Computed values

An In atom (bonded to 6 O; 3.97 Å from the defect) at interstitial H (charge +1; as a hydroxyl; nearest metals Zn at 2.5 Å, In at 2.6 Å, In at 2.6 Å, In at 3.0 Å and Zn at 3.2 Å) in amorphous ternary oxide containing indium and zinc in a mole ratio of 5 to 1 was studied in HSE06 on r2SCAN geometries (remark: such values missed their lab check, which had only other elements; a learned potential made the glass), where its ¹¹⁵In quadrupole coupling C_Q (eQV_zz/h) equals 150 MHz. An In atom (bonded to 5 O; to 6 O without the defect; 2.58 Å from the defect) at an O vacancy (charge 0; the missing O was bonded to 4 In; nearest metals In at 1.8 Å, In at 2.0 Å, In at 2.4 Å, In at 2.6 Å and In at 3.3 Å) in amorphous ternary oxide containing indium and gallium in a mole ratio of 3 to 1 was studied in r²SCAN (remark: such values missed their lab check, which had only other elements; a learned potential made the glass; it may ionize in a larger cell; the sign means little, as η is near 1), where its ¹¹⁵In quadrupole coupling C_Q (eQV_zz/h) equals -156 MHz and its EFG tensor asymmetry equals 0.93. An In atom (neighbours O at 2.10, 2.11, 2.12, 2.17 and 2.27 Å; nearest metal Ga at 2.85 Å; 2.8 Å from the defect) at interstitial H (charge +1; as a hydroxyl; nearest metals Zn at 2.4 Å, In at 2.6 Å, In at 2.7 Å, In at 2.8 Å and In at 3.4 Å) in amorphous In-Ga-Zn-O (In:Ga:Zn = 3:1:1) was studied in r²SCAN (remark: such values missed their lab check, which had only other elements; a learned potential made the glass), where its ¹¹⁵In quadrupole coupling C_Q (eQV_zz/h) equals 383 MHz and its EFG tensor asymmetry equals 0.20. An In atom (bonded to 5 O; 3.18 Å from the defect) at interstitial H (charge -1; as a hydroxyl; nearest metals In at 2.5 Å, In at 2.7 Å, In at 2.8 Å, In at 2.8 Å and In at 3.1 Å) in amorphous ternary oxide containing indium and zinc in a mole ratio of 1 to 1 was studied in r²SCAN (remark: such values missed their lab check, which had only other elements; a learned potential made the glass; it may ionize in a larger cell; metals trap two of the electrons, and in HSE06 such forms are almost never as stable as charge +1), where its ¹¹⁵In quadrupole coupling C_Q (eQV_zz/h) equals -77 MHz and its EFG tensor asymmetry equals 0.31. Within r²SCAN, an In atom (bonded to 5 O at 2.08 to 2.28 Å) in amorphous ternary oxide containing indium and zinc in a mole ratio of 1 to 5 (pristine structure from quench run 5) (remark: such values missed their lab check, which had only other elements; a learned potential made the glass) is found to have a ¹¹⁵In quadrupole coupling C_Q (eQV_zz/h) of 335 MHz and an EFG tensor asymmetry of 0.62. Within r²SCAN, an In atom (bonded to 5 O; 3.12 Å from the defect) at interstitial H (charge -1; as H on metal; nearest metals Zn at 1.7 Å, In at 1.9 Å, In at 3.1 Å, Zn at 3.2 Å and In at 3.2 Å) in amorphous In-Ga-Zn-O (In:Ga:Zn = 4:1:1) (remark: such values missed their lab check, which had only other elements; a learned potential made the glass; usually not the lowest form at this charge) is found to have a ¹¹⁵In quadrupole coupling C_Q (eQV_zz/h) of 69 MHz and an EFG tensor asymmetry of 0.68. Within r²SCAN, an In atom (bonded to 5 O at 2.05 to 2.41 Å) in amorphous In-Ga oxide (In:Ga = 2:1) (defect-free, quenched sample 3) (remark: such values missed their lab check, which had only other elements; a learned potential made the glass) is found to have a ¹¹⁵In quadrupole coupling C_Q (eQV_zz/h) of -338 MHz and an EFG tensor asymmetry of 0.83. An In atom (bonded to 5 O; 3.68 Å from the defect) at an O vacancy (charge 0; the missing O was bonded to 3 In and 1 Zn; nearest metals In at 2.0 Å, In at 2.1 Å, In at 2.5 Å, Zn at 2.8 Å and In at 3.0 Å) in amorphous ternary oxide containing indium and zinc in a mole ratio of 2 to 1 was studied in HSE06 on r2SCAN geometries (remark: such values missed their lab check, which had only other elements; a learned potential made the glass; it may ionize in a larger cell), where its ¹¹⁵In quadrupole coupling C_Q (eQV_zz/h) equals 201 MHz. An In atom (bonded to 6 O at 2.15 to 2.29 Å) in amorphous In-Ga-Zn-O (In:Ga:Zn = 3:2:1) (pristine structure from quench run 7) was studied in HSE06 on r2SCAN geometries (remark: such values missed their lab check, which had only other elements; a learned potential made the glass), where its ¹¹⁵In quadrupole coupling C_Q (eQV_zz/h) equals -75 MHz. An In atom (bonded to 5 O; 3.86 Å from the defect) at an O vacancy holding one H (charge +1; as H on metal; the missing O was bonded to 2 In, 1 Ga and 1 Zn; nearest metals Ga at 2.1 Å, In at 2.2 Å, Zn at 2.3 Å, In at 2.9 Å and Ga at 3.5 Å) in amorphous In-Ga-Zn-O (In:Ga:Zn = 2:3:1) was studied in r²SCAN (remark: such values missed their lab check, which had only other elements; a learned potential made the glass), where its ¹¹⁵In quadrupole coupling C_Q (eQV_zz/h) equals 169 MHz and its EFG tensor asymmetry equals 0.43. Within LAK on r2SCAN geometries, an In atom (neighbours O at 2.12, 2.17, 2.18 and 2.29 Å; H at 1.82 Å; nearest metal Zn at 2.99 Å; 1.82 Å from the defect) at an O vacancy holding two H (charge 0; as two H on metals; the missing O was bonded to 3 In and 1 Zn; nearest metals In at 2.0 Å, Zn at 2.3 Å, In at 2.5 Å, In at 2.5 Å and Zn at 2.6 Å) in amorphous In-Ga-Zn-O (In:Ga:Zn = 2:1:3) (remark: such values missed their lab check, which had only other elements; a learned potential made the glass) is found to have a ¹¹⁵In quadrupole coupling C_Q (eQV_zz/h) of 214 MHz and an EFG tensor asymmetry of 0.86. An In atom (neighbours O at 2.11, 2.11, 2.14, 2.15 and 2.28 Å; nearest metal Zn at 3.05 Å; 2.43 Å from the defect) at an O vacancy (charge +2; the missing O was bonded to 2 In and 2 Zn; nearest metals In at 2.4 Å, In at 2.4 Å, Zn at 2.5 Å, Zn at 2.5 Å and Zn at 2.8 Å) in amorphous In-Zn oxide (In:Zn = 1:2) was studied in r²SCAN (remark: such values missed their lab check, which had only other elements; a learned potential made the glass; includes a lasting rearrangement of the glass), where its ¹¹⁵In quadrupole coupling C_Q (eQV_zz/h) equals 309 MHz and its EFG tensor asymmetry equals 0.10. An In atom (bonded to 6 O; 3.66 Å from the defect) at an O vacancy holding two H (charge 0; as two H on metals; the missing O was bonded to 3 In and 1 Ga; nearest metals In at 1.9 Å, In at 2.1 Å, Ga at 2.4 Å, In at 2.5 Å and In at 3.9 Å) in amorphous ternary oxide containing indium and gallium in a mole ratio of 1 to 1 was studied in HSE06 on r2SCAN geometries (remark: such values missed their lab check, which had only other elements; a learned potential made the glass), where its ¹¹⁵In quadrupole coupling C_Q (eQV_zz/h) equals -86 MHz. Within LAK on r2SCAN geometries, an In atom (bonded to 4 O; to 5 O without the defect; 2.34 Å from the defect) at an O vacancy (charge +2; the missing O was bonded to 4 In; nearest metals In at 2.0 Å, In at 2.2 Å, In at 2.3 Å, In at 2.3 Å and Ga at 3.4 Å) in amorphous In-Ga-Zn-O (In:Ga:Zn = 10:1:1) (remark: such values missed their lab check, which had only other elements; a learned potential made the glass) is found to have a ¹¹⁵In quadrupole coupling C_Q (eQV_zz/h) of -344 MHz. Within r²SCAN, an In atom (bonded to 6 O; 3.19 Å from the defect) at an O vacancy with one H 2.4 Å away (charge -1; as H on metal; the missing O was bonded to 2 Ga and 1 Zn; the metals nearest to the vacant site are Zn at 1.4 Å, Ga at 1.4 Å, Ga at 2.0 Å, Zn at 3.4 Å and Zn at 3.7 Å) in InGaZnO<sub>4</sub> (amorphous, quench rate = 3 K/ps) (remark: such values missed their lab check, which had only other elements; a learned potential made the glass; it may ionize in a larger cell; metals trap two of the electrons, and in HSE06 such forms are almost never as stable as charge +1) is found to have a ¹¹⁵In quadrupole coupling C_Q (eQV_zz/h) of -127 MHz and an EFG tensor asymmetry of 0.49. An In atom (neighbours O at 2.04, 2.09, 2.12 and 2.12 Å; nearest metal In at 3.10 Å; 3.42 Å from the defect) at interstitial H (charge +1; as a hydroxyl; nearest metals In at 2.6 Å, In at 2.6 Å, In at 2.6 Å, In at 2.7 Å and In at 2.8 Å) in In<sub>2</sub>O<sub>3</sub> in the amorphous state was studied in r²SCAN (remark: such values missed their lab check, which had only other elements; a learned potential made the glass), where its ¹¹⁵In quadrupole coupling C_Q (eQV_zz/h) equals 219 MHz and its EFG tensor asymmetry equals 0.23.